Formula, Symmetry, Theory, Result
Ti4Ru5In, P4/mmm, r2SCAN, Ti 3d electron count per atom (filled states) 2.7; mean energy of the filled titanium 3d states measured from the Fermi level -2.41 eV; Ru 4d electron count per atom (filled states) 7.4; mean energy of the filled ruthenium 4d states measured from the Fermi level -2.51 eV; In 5s electron count per atom (filled states) 1.0; mean energy of the filled indium 5s states measured from the Fermi level -6.60 eV
YCo4Ga, F-43m, r2SCAN, orbital-resolved DOS at EF for Y 4d (eV⁻¹ per Y atom) 0.37; orbital-resolved DOS at EF for Co 3d (eV⁻¹ per Co atom) 1.33; orbital-resolved DOS at EF for Ga 4s (eV⁻¹ per Ga atom) 0.036; orbital-resolved DOS at EF for Ga 4p (eV⁻¹ per Ga atom) 0.60
Ba2AgAu4Si3, P-4m2, r2SCAN, unscreened Drude plasma frequency ħω_p 4.29 eV; minimum unscreened plasma energy over polarizations 3.30 eV; lowest volume plasmon energy Ep 11.83 eV; solar absorptance at zero transmittance 42 %; VLT (10 nm film) 25 %; width of the hyperbolic region 0.00 eV
CrNi7, Fm-3m, r2SCAN, Cr 3d electron count per atom (filled states) 5.2; mean energy of the filled chromium 3d states measured from the Fermi level -2.07 eV; Ni 3d electron count per atom (filled states) 8.8; mean energy of the filled nickel 3d states measured from the Fermi level -2.28 eV
LaMnRuC2, I-4m2, HSE06, calculated band-gap energy 0.0 eV
BaMgTaN3, Cmcm, r2SCAN, rate of change of the band gap with pressure -3.8 meV/GPa; calculated bandgap volume deformation potential αV 0.50 eV; calculated hydrostatic deformation potential of the lowest direct gap (dE/d ln V) 0.44 eV; bulk modulus 130 GPa
Hf3Ti2Sn3, P63/mcm, r2SCAN, average interband ε₂ between 800 and 2500 nm 27
RbAuGeS3, C2/m, r2SCAN+rVV10 shifted to the HSE06 gap, "refractive index at 589 nm in a direction 3° from the a axis 2.15; b-axis refractive index at 589 nm 2.38; refractive index (589 nm, nearly ⊥ ab plane) 2.40"